DFT results

crystal; system; method; remark; result
bromine–cadmium neutral-atom pair in isolation; lowest state found, E(AB) − E(A) − E(B); scalar-relativistic LDA; not checked against measurements; "interaction potential at an internuclear distance of 0.3 Å 10090.6 eV; interaction potential at an internuclear distance of 0.35 Å 6819.3 eV; interaction potential at an internuclear distance of 0.4 Å 4834.8 eV; interaction potential at an internuclear distance of 0.45 Å 3410.1 eV; interaction potential at an internuclear distance of 0.5 Å 2444.2 eV; interaction potential at an internuclear distance of 0.6 Å 1365.4 eV"
nitrogen–tellurium neutral-atom pair in isolation; lowest state found, E(AB) − E(A) − E(B); scalar-relativistic MP2; not checked against measurements; "interaction potential at an internuclear distance of 1 Å 66.23 eV; interaction potential at an internuclear distance of 1.1 Å 39.81 eV; interaction potential at an internuclear distance of 1.2 Å 22.50 eV; interaction potential at an internuclear distance of 1.3 Å 11.51 eV; interaction potential at an internuclear distance of 1.4 Å 4.788 eV; interaction potential at an internuclear distance of 1.5 Å 1.174 eV"
potassium–barium neutral-atom pair in isolation; lowest state found, E(AB) − E(A) − E(B); scalar-relativistic MP2; not checked against measurements; "interaction potential at an internuclear distance of 0.9 Å 279.2 eV; interaction potential at an internuclear distance of 1 Å 195.1 eV; interaction potential at an internuclear distance of 1.1 Å 136.0 eV; interaction potential at an internuclear distance of 1.2 Å 95.49 eV; interaction potential at an internuclear distance of 1.3 Å 68.83 eV; interaction potential at an internuclear distance of 1.4 Å 49.89 eV"
lithium–molybdenum neutral-atom pair in isolation; lowest state found, E(AB) − E(A) − E(B); scalar-relativistic r²SCAN; not checked against measurements; "interaction potential at an internuclear distance of 0.35 Å 791.3 eV; interaction potential at an internuclear distance of 0.4 Å 564.1 eV; interaction potential at an internuclear distance of 0.45 Å 408.8 eV; interaction potential at an internuclear distance of 0.5 Å 301.9 eV; interaction potential at an internuclear distance of 0.6 Å 173.7 eV; interaction potential at an internuclear distance of 0.7 Å 106.2 eV"
rhenium–lead neutral-atom pair in isolation; lowest state found, E(AB) − E(A) − E(B); scalar-relativistic r²SCAN; not checked against measurements; "interaction potential at an internuclear distance of 1 Å 355.9 eV; interaction potential at an internuclear distance of 1.1 Å 228.3 eV"
an isolated pair of neutral Mn and Cs atoms; lowest electronic state found, relative to the separate atoms; scalar-relativistic PBE0; not checked against measurements; "interaction potential at an internuclear distance of 0.3 Å 8501.6 eV; interaction potential at an internuclear distance of 0.35 Å 5748.9 eV; interaction potential at an internuclear distance of 0.4 Å 4038.7 eV; interaction potential at an internuclear distance of 0.45 Å 2897.7 eV; interaction potential at an internuclear distance of 0.5 Å 2077.8 eV; interaction potential at an internuclear distance of 0.6 Å 1120.4 eV"
an isolated pair of neutral Be and Ne atoms; lowest electronic state found, relative to the separate atoms; scalar-relativistic ωB97M-V; not checked against measurements; "interaction potential at an internuclear distance of 2 Å 0.566 eV; interaction potential at an internuclear distance of 2.2 Å 0.350 eV; interaction potential at an internuclear distance of 2.4 Å 0.207 eV; interaction potential at an internuclear distance of 2.6 Å 0.117 eV; interaction potential at an internuclear distance of 2.8 Å 0.062 eV; interaction potential at an internuclear distance of 3 Å 0.029 eV"
magnesium–bismuth neutral-atom pair in isolation; lowest state found, E(AB) − E(A) − E(B); scalar-relativistic ωB97M-V; not checked against measurements; "interaction potential at an internuclear distance of 0.6 Å 851.4 eV; interaction potential at an internuclear distance of 0.7 Å 515.6 eV; interaction potential at an internuclear distance of 0.8 Å 326.1 eV; interaction potential at an internuclear distance of 0.9 Å 207.0 eV"
an isolated pair of neutral W and Pt atoms; lowest electronic state found, relative to the separate atoms; scalar-relativistic PBE0; not checked against measurements; "interaction potential at an internuclear distance of 0.45 Å 7594.2 eV; interaction potential at an internuclear distance of 0.5 Å 5333.6 eV; interaction potential at an internuclear distance of 0.6 Å 2697.9 eV; interaction potential at an internuclear distance of 0.7 Å 1476.1 eV; interaction potential at an internuclear distance of 0.8 Å 842.7 eV; interaction potential at an internuclear distance of 0.9 Å 494.7 eV"
selenium–rhodium neutral-atom pair in isolation; lowest state found, E(AB) − E(A) − E(B); scalar-relativistic Hartree-Fock; not checked against measurements; "interaction potential at an internuclear distance of 0.3 Å 9471.1 eV; interaction potential at an internuclear distance of 0.35 Å 6325.3 eV; interaction potential at an internuclear distance of 0.4 Å 4439.8 eV; interaction potential at an internuclear distance of 0.45 Å 3202.0 eV; interaction potential at an internuclear distance of 0.5 Å 2275.7 eV; interaction potential at an internuclear distance of 0.6 Å 1225.0 eV"
an isolated pair of neutral C and Cu atoms; lowest electronic state found, relative to the separate atoms; scalar-relativistic Hartree-Fock; not checked against measurements; "interaction potential at an internuclear distance of 0.125 Å 8462.8 eV; interaction potential at an internuclear distance of 0.15 Å 6128.6 eV; interaction potential at an internuclear distance of 0.2 Å 3473.9 eV; interaction potential at an internuclear distance of 0.25 Å 2136.2 eV; interaction potential at an internuclear distance of 0.3 Å 1408.1 eV; interaction potential at an internuclear distance of 0.35 Å 980.2 eV"
an isolated pair of neutral Li and N atoms; lowest electronic state found, relative to the separate atoms; scalar-relativistic PBE0; not checked against measurements; "interaction potential at an internuclear distance of 1.2 Å 1.918 eV; interaction potential at an internuclear distance of 1.3 Å 0.364 eV; interaction potential at an internuclear distance of 1.4 Å -0.576 eV; interaction potential at an internuclear distance of 1.5 Å -1.105 eV"
aluminum–cadmium neutral-atom pair in isolation; lowest state found, E(AB) − E(A) − E(B); scalar-relativistic r²SCAN; not checked against measurements; "interaction potential at an internuclear distance of 1.8 Å 4.250 eV; interaction potential at an internuclear distance of 2 Å 1.687 eV; interaction potential at an internuclear distance of 2.2 Å 0.412 eV; interaction potential at an internuclear distance of 2.4 Å -0.179 eV; interaction potential at an internuclear distance of 2.6 Å -0.408 eV"
an isolated pair of neutral Fe and Ni atoms; lowest electronic state found, relative to the separate atoms; scalar-relativistic ωB97M-V; not checked against measurements; "interaction potential at an internuclear distance of 0.25 Å 7816.3 eV; interaction potential at an internuclear distance of 0.3 Å 5047.8 eV; interaction potential at an internuclear distance of 0.35 Å 3440.5 eV; interaction potential at an internuclear distance of 0.4 Å 2424.4 eV; interaction potential at an internuclear distance of 0.45 Å 1662.2 eV; interaction potential at an internuclear distance of 0.5 Å 1157.3 eV"
cobalt–krypton neutral-atom pair in isolation; lowest state found, E(AB) − E(A) − E(B); scalar-relativistic MP2; not checked against measurements; "interaction potential at an internuclear distance of 0.35 Å 4383.4 eV; interaction potential at an internuclear distance of 0.4 Å 3001.9 eV; interaction potential at an internuclear distance of 0.45 Å 2140.9 eV; interaction potential at an internuclear distance of 0.5 Å 1570.6 eV; interaction potential at an internuclear distance of 0.6 Å 878.3 eV; interaction potential at an internuclear distance of 0.7 Å 514.7 eV"
an isolated pair of neutral Sc and Fe atoms; lowest electronic state found, relative to the separate atoms; scalar-relativistic PBE0; not checked against measurements; interaction potential at an internuclear distance of 1.8 Å -0.715 eV
an isolated pair of neutral C and Br atoms; lowest electronic state found, relative to the separate atoms; scalar-relativistic r²SCAN; not checked against measurements; "interaction potential at an internuclear distance of 0.4 Å 875.0 eV; interaction potential at an internuclear distance of 0.45 Å 629.1 eV; interaction potential at an internuclear distance of 0.5 Å 463.2 eV; interaction potential at an internuclear distance of 0.6 Å 267.9 eV; interaction potential at an internuclear distance of 0.7 Å 165.2 eV; interaction potential at an internuclear distance of 0.8 Å 103.7 eV"
silicon–copper neutral-atom pair in isolation; lowest state found, E(AB) − E(A) − E(B); scalar-relativistic CCSD(T); not checked against measurements; "interaction potential at an internuclear distance of 0.5 Å 790.3 eV; interaction potential at an internuclear distance of 0.6 Å 459.0 eV; interaction potential at an internuclear distance of 0.7 Å 269.6 eV; interaction potential at an internuclear distance of 0.8 Å 154.0 eV; interaction potential at an internuclear distance of 0.9 Å 89.88 eV; interaction potential at an internuclear distance of 1 Å 54.12 eV"
boron–scandium neutral-atom pair in isolation; lowest state found, E(AB) − E(A) − E(B); scalar-relativistic CCSD(T); not checked against measurements; "interaction potential at an internuclear distance of 1.4 Å 3.130 eV; interaction potential at an internuclear distance of 1.5 Å 1.717 eV; interaction potential at an internuclear distance of 1.6 Å 0.756 eV; interaction potential at an internuclear distance of 1.8 Å -0.770 eV"
nitrogen–gold neutral-atom pair in isolation; lowest state found, E(AB) − E(A) − E(B); scalar-relativistic MP2; not checked against measurements; "interaction potential at an internuclear distance of 0.5 Å 858.5 eV; interaction potential at an internuclear distance of 0.6 Å 473.0 eV; interaction potential at an internuclear distance of 0.7 Å 265.1 eV; interaction potential at an internuclear distance of 0.8 Å 152.3 eV; interaction potential at an internuclear distance of 0.9 Å 89.32 eV; interaction potential at an internuclear distance of 1 Å 52.65 eV"
an isolated pair of neutral Ne and Cs atoms; lowest electronic state found, relative to the separate atoms; scalar-relativistic r²SCAN; not checked against measurements; "interaction potential at an internuclear distance of 0.2 Å 9724.2 eV; interaction potential at an internuclear distance of 0.25 Å 5993.0 eV; interaction potential at an internuclear distance of 0.3 Å 3981.2 eV; interaction potential at an internuclear distance of 0.4 Å 1975.0 eV; interaction potential at an internuclear distance of 0.45 Å 1428.8 eV; interaction potential at an internuclear distance of 0.5 Å 1057.7 eV"
oxygen–mercury neutral-atom pair in isolation; lowest state found, E(AB) − E(A) − E(B); scalar-relativistic CCSD(T); not checked against measurements; "interaction potential at an internuclear distance of 1.8 Å 0.130 eV; interaction potential at an internuclear distance of 2 Å -0.016 eV"
an isolated pair of neutral C and Zr atoms; lowest electronic state found, relative to the separate atoms; scalar-relativistic PBE0; not checked against measurements; "interaction potential at an internuclear distance of 0.125 Å 11118.0 eV; interaction potential at an internuclear distance of 0.15 Å 8022.3 eV; interaction potential at an internuclear distance of 0.2 Å 4681.2 eV; interaction potential at an internuclear distance of 0.25 Å 3035.8 eV; interaction potential at an internuclear distance of 0.3 Å 2032.6 eV; interaction potential at an internuclear distance of 0.35 Å 1392.1 eV"
helium–krypton neutral-atom pair in isolation; lowest state found, E(AB) − E(A) − E(B); scalar-relativistic LDA; the same calculation in r2SCAN missed its lab check on noble gases' repulsion below 80 eV; "interaction potential at an internuclear distance of 1.3 Å 9.481 eV; interaction potential at an internuclear distance of 1.4 Å 6.832 eV; interaction potential at an internuclear distance of 1.5 Å 4.877 eV; interaction potential at an internuclear distance of 1.6 Å 3.445 eV; interaction potential at an internuclear distance of 1.8 Å 1.662 eV; interaction potential at an internuclear distance of 2 Å 0.760 eV"